Simulation summary

formula  space group  system  observed  functional  result
FeSiP  P4/nmm  -  -  r2SCAN meta-GGA  bulk modulus 152 GPa
Ti3Nb2Mn5  P4/mmm, no. 123  -  -  r2SCAN meta-GGA  net moment 0.2 μB/atom
Ni6GaAl  P4/mmm, no. 123  -  -  r2SCAN meta-GGA  energy of formation -0.4 eV/atom
Tl2HgCd3Te5  Cm, no. 8  -  -  r2SCAN+rVV10  density 7.02 g/cm³; energy above competing phases 31 meV/atom; cohesive energy 2.37 eV/atom
AlSi5B23  P1, no. 1  -  -  r2SCAN+rVV10  shear modulus 133 GPa; Young's modulus 317 GPa
CaCu2ZnO4  P42/mmc, no. 131  -  -  r2SCAN meta-GGA  net moment 0.0 μB/atom
Ru3Ge  P21/m, no. 11  -  -  r2SCAN meta-GGA  net moment 0.0 μB/atom
K3LiGe2Si2(010) slab  Pnma, no. 62  -  -  r2SCAN meta-GGA  surface energy 0.3 J/m2
CoF3  C2/c, no. 15  -  CoF3 (R-3c): density = 3.9 g/cm³  r2SCAN+U  density 4.01 g/cm³; energy above competing phases -130 meV/atom
Nb11O14(AsO4)9  P-4  (120) surface  -  r2SCAN meta-GGA  surface energy 1.2 J/m2
HgW6O18  Pmc21, no. 26  -  -  HSE06 hybrid DFT  net moment 0.0 μB/atom
Ba3BiSnO4  P4/nmm, no. 129  -  -  PET-MAD, harmonic, on a structure that the potential relaxed and DFT didn't  lowest optical phonon at Γ (negative if imaginary) by a learned potential -81 cm⁻¹; highest phonon at Γ without the LO shift by a learned potential 592 cm⁻¹; lowest phonon among the waves that double the cell (negative if imaginary) by a learned potential -88 cm⁻¹; most imaginary phonon (negative, or 0 if there is none) by a learned potential -88 cm⁻¹; top of the phonon spectrum by a learned potential 698 cm⁻¹
Sc2Ti2O7(021) slab  C2/m, no. 12  -  -  r2SCAN meta-GGA  surface energy 1.1 J/m2
FeInTeO6  P-421m, no. 113  -  -  r2SCAN meta-GGA  largest atomic moment 3.92 μB; magnetisation 0.00 T; lead of parallel spins over the best other order -96 meV per magnetic atom
Cs2Te  Fm-3m  -  -  HSE06 hybrid DFT  bulk modulus in HSE06 11 GPa; shear modulus in HSE06 4 GPa; Young's modulus in HSE06 11 GPa
Tl8BaSnTe6  I4/m  -  -  r2SCAN+rVV10  net moment 0.0 μB/atom